Compound	Theory	Remark	Result
CoTa/a-ZrO2 interface	DFT-r2SCAN	a learned potential made the glass; this method failed a lab check: effective work function on HfO₂	gate electrode EWF 4.012 eV
largely disordered Zn3Zr/a-HfO2 interface, with 4.5 interfacial O atoms per nm²	DFT-r2SCAN	a learned potential made the glass; this method failed its lab check	gate electrode EWF 3.973 eV
Pd3Co/a-Al2O3 interface	DFT-r2SCAN	a learned potential made the glass; this method failed a lab check: effective work function on HfO₂	gate electrode EWF 4.932 eV
Zn3Al/a-HfO2 interface	DFT-r2SCAN	a learned potential made the glass; this method failed a lab check: effective work function on HfO₂	gate electrode EWF 3.681 eV
Ni3W/a-HfO2 interface	DFT-r2SCAN	a learned potential made the glass; this method failed a lab check: effective work function on HfO₂	gate electrode EWF 4.248 eV
largely disordered SrW/a-HfO2 interface, with 4.5 interfacial O atoms per nm²	DFT-r2SCAN	a learned potential made the glass; this method failed its lab check	gate electrode EWF 3.289 eV
crystalline AgW/a-ZrO2 interface, with 7 interfacial O atoms per nm²	DFT-r2SCAN	a learned potential made the glass; this method failed its lab check	gate electrode EWF 4.608 eV
Rh3Hf/a-ZrO2 interface	DFT-r2SCAN	a learned potential made the glass; this method failed a lab check: effective work function on HfO₂	gate electrode EWF 4.404 eV
crystalline Ti3W/a-HfO2 interface, with 7 interfacial O atoms per nm²	DFT-r2SCAN	a learned potential made the glass; this method failed its lab check	gate electrode EWF 3.862 eV
Mo3Ru on amorphous HfO2	DFT-r2SCAN	a learned potential made the glass; this method failed a lab check: effective work function on HfO₂	gate electrode EWF 3.890 eV
CrNi/a-HfSiO4 interface	DFT-r2SCAN	a learned potential made the glass; this method failed a lab check: effective work function on HfO₂	gate electrode EWF 4.534 eV
WZr/a-SiO2 interface	DFT-r2SCAN	a learned potential made the glass	gate electrode EWF 3.724 eV; vacuum WF of the gate electrode with the dielectric removed 3.307 eV; work of adhesion W_ad for rigid separation 2.859 J m-2
crystalline TaC/a-Al2O3 interface, with 2 interfacial O atoms per nm²	DFT-r2SCAN	a learned potential made the glass; this method failed its lab check	gate electrode EWF 4.727 eV
Ga/a-Al2O3 interface	DFT-r2SCAN	a learned potential made the glass; this method failed a lab check: effective work function on HfO₂	gate electrode EWF 3.983 eV
Lu3Y on amorphous HfO2	DFT-r2SCAN	a learned potential made the glass; this method failed a lab check: effective work function on HfO₂	gate electrode EWF 3.378 eV
crystalline Nb3MoN4/a-ZrO2 interface, with 4.5 interfacial O atoms per nm²	DFT-r2SCAN	a learned potential made the glass; this method failed its lab check	gate electrode EWF 4.630 eV
Y3Nb/a-HfO2 interface	DFT-r2SCAN	a learned potential made the glass; this method failed a lab check: effective work function on HfO₂	gate electrode EWF 3.195 eV
Au/a-HfSiO4 interface	DFT-r2SCAN	a learned potential made the glass; this method failed a lab check: effective work function on HfO₂	gate electrode EWF 5.003 eV
Ca3Ru/a-HfO2 interface	DFT-r2SCAN	a learned potential made the glass; this method failed a lab check: effective work function on HfO₂	gate electrode EWF 3.289 eV
Cd3Si/a-HfO2 interface	DFT-r2SCAN	a learned potential made the glass; this method failed a lab check: effective work function on HfO₂	gate electrode EWF 3.867 eV
largely disordered LuPt/a-HfO2 interface	DFT-r2SCAN	a learned potential made the glass; this method failed its lab check	gate electrode EWF 3.531 eV
crystalline Hf3Al/a-Al2O3 interface	DFT-r2SCAN	a learned potential made the glass; this method failed its lab check	gate electrode EWF 3.366 eV
crystalline Y/a-HfO2 interface	DFT-r2SCAN	a learned potential made the glass; this method failed its lab check	gate electrode EWF 3.360 eV
W3Be/a-SiO2 interface	DFT-r2SCAN	a learned potential made the glass	gate electrode EWF 4.065 eV; vacuum WF of the gate electrode with the dielectric removed 4.318 eV
Co3V/a-Al2O3 interface	DFT-r2SCAN	a learned potential made the glass; this method failed a lab check: effective work function on HfO₂	gate electrode EWF 4.272 eV
Bi/a-ZrO2 interface	DFT-r2SCAN	a learned potential made the glass; this method failed a lab check: effective work function on HfO₂	gate electrode EWF 4.353 eV
crystalline Pd3Ti/a-Al2O3 interface	DFT-r2SCAN	a learned potential made the glass; this method failed its lab check	gate electrode EWF 4.515 eV
crystalline AuTa/a-HfO2 interface, with 2 interfacial O atoms per nm²	DFT-r2SCAN	a learned potential made the glass; this method failed its lab check	gate electrode EWF 4.277 eV
crystalline Cu3Ta/a-HfSiO4 interface	DFT-r2SCAN	a learned potential made the glass; this method failed its lab check	gate electrode EWF 4.128 eV
Fe3Zr/a-Al2O3 interface	DFT-r2SCAN	a learned potential made the glass; this method failed a lab check: effective work function on HfO₂	gate electrode EWF 3.824 eV
crystalline Rh3Pb/a-HfO2 interface	DFT-r2SCAN	a learned potential made the glass; this method failed its lab check	gate electrode EWF 4.665 eV
CrHf/a-Al2O3 interface	DFT-r2SCAN	a learned potential made the glass; this method failed a lab check: effective work function on HfO₂	gate electrode EWF 3.568 eV